With r²SCAN+D4, we obtain for AlGeS (R-3m) a volumetric mass density of 3.29 g/cm^3 and a formation energy ΔE_cp relative to the most competing phases of 66 meV per atom.

Calculations on BTi (Cmmm) with r²SCAN yield a formation enthalpy of -0.7 eV atom⁻¹. In experiments on BTi (Pnma), the formation enthalpy is -160.25 kJ/mol (298 K).